Simulation summary

- Si2N2O in Cmc21, vacancy of N, charge -2, spin 1/2, about C1 symmetry: DD-PBE0 on HSE06 geometries integrated spin density summed over all N sites 0.21 electrons, integrated spin density summed over all O sites 0.11 electrons, integrated spin density summed over all Si sites 0.68 electrons
- β-trisilicon tetranitride, Y dopant on a Si site, Q = -2, S = 1/2, point group ~Cs: r2SCAN on HSE06 geometries (remark: this charge is never the stable one) integrated spin density summed over all N sites 0.32 electrons, integrated spin density summed over all Si sites 0.45 electrons, integrated spin density summed over all Y sites 0.23 electrons
- monoclinic ZrO2 in P21/c, N on O's site, charge +2, spin 1/2, on the O site with 3 Zr at a mean 2.09 Å, about C1 symmetry: PBEsol on HSE06 geometries integrated spin density summed over all N sites 0.70 electrons, integrated spin density summed over all O sites 0.28 electrons, integrated spin density summed over all Zr sites 0.02 electrons
- B4 zinc monoxide, N interstitial, Q = +2, S = 1/2, point group ~Cs: HSE06 (remark: this charge is never the stable one) integrated spin density summed over all N sites 0.66 electrons, integrated spin density summed over all O sites 0.32 electrons, integrated spin density summed over all Zn sites 0.03 electrons
- diamond cubic elemental silicon in Fd-3m, substitutional N dopant, q = 0, S = 1/2, approximately C_3v symmetry: PBEsol on HSE06 geometries integrated spin density summed over all N sites 0.06 electrons, integrated spin density summed over all Si sites 0.94 electrons